compound	symmetry	case	theory	remark	surface energy [J/m²]
Pd2NiAu (11-20) surface	R-3m, #166	8.3 Å thick film	DFT-HSE06	doubtful: it includes the strain energy of another functional's geometry	1.53
Si3C	Cmcm	(001) surface, 10.0 Å film	MACE-MPA-0 (machine-learned potential)	-	1.31